Computed values

Within r2SCAN with spin–orbit coupling, AlFe4VSi2 (R-3m) (remark: The undoped crystal's own electrons and holes change the coefficient by 10 μV/K or more up to 10¹⁸ per cm³ at 600 K and up to 10¹⁹ at 900 K, and the second set's often at heavier doping and lower temperature too. Those values hang on the gap, and on giving electrons and holes the same relaxation time) is found to have an intrinsic σ/τ at 600 K of 0.038 ×10¹⁸ per Ω m s and an intrinsic σ/τ at 900 K of 0.58 ×10¹⁸ per Ω m s.